First-principles data

| Formula | System | Theory | Remark | ΔrE for separately adsorbed species [eV] |
|---|---|---|---|---|
| carbon-depositing step CCHC(C)CH(C)O* → CCHC(C)CHO* + C* on the (10-11) face of ruthenium | - | optB88-vdW//rev-vdW-DF2 | not checked against measurements | -1.08 |
| SiCH3(ads) → CH3(ads) + Si(ads) on Mo(110) at a C precoverage of 12.5 nm⁻² | periodic surface cell of 1.12 square nanometres | RPBE//rev-vdW-DF2 | not checked against measurements; the surface itself rearranges; the layer rearranges into a lower form than its reference; an adsorbed state may be short-lived; the layer has a lower arrangement that the search missed; may include a further rebuilding of the surface | -0.48 |